Formula; Space group; System; Theory; Remark; Result
Zr2ZnGe; P4/mmm; -; optB88-vdW; -; "density of states within about 0.2 eV of the Fermi level 0.850 states/eV per atom; mean Fermi velocity 3.663 10⁵ m/s"
Cu2CdSiS2Te2; Fmm2; -; PBEsol; -; mean electron mass 0.14 m_e
Al3N2As; I-4m2; -; PBEsol; -; volume 13.7 Å³/atom
Tl2MgSiS4; I-42m; -; vdW-DF-C09; -; computed smallest direct gap 0.773 eV
CsGaH2; Cmcm; -; TM; -; volume 21.6 Å³/atom
Na2CsNbO4; I-42m; -; LDA; doubtful; hole mass (harmonic mean over directions) 2.280 m_e
CsRb2KI4; Cmmm; -; HSE06; -; mean electron mass 0.35 m_e
CF5NS2; P-1; -; rVV10; without LO-TO splitting; top optical phonon 1875 cm-1
TiWP2; P-3m1; -; SOGGA; without LO-TO splitting; top optical phonon 433 cm-1
SrAuAs; P63/mmc; -; PBEsol; -; energy of formation -0.93 eV/atom
Ba3GeO; Imma; -; r²SCAN; -; "density 5.362 g/cm³; mean distance to the nearest neighbour 2.838 Å; lattice constant a 7.578 Å; lattice constant b 10.80 Å; lattice constant c 7.579 Å; mean distance from the Ge site to its 5 nearest neighbours 3.419 Å"
Ba2SrNa; F-43m; -; AM05+SOC; -; computed band gap 0.00 eV
PtNi2Si4; R-3m; at 9 GPa; mBEEF; -; volume 12.7 Å³/atom
ordered InAs0.2Sb0.8; I-4m2; cell parameters taken from Ga5AsSb4; r2SCAN0; -; computed smallest direct gap 1.822 eV
Rb2Mg2PSb; P4mm; -; TPSS; -; energy of formation -0.62 eV/atom
CuHgTlTe3; Cm; -; vdW-DF-cx; -; volume 33.0 Å³/atom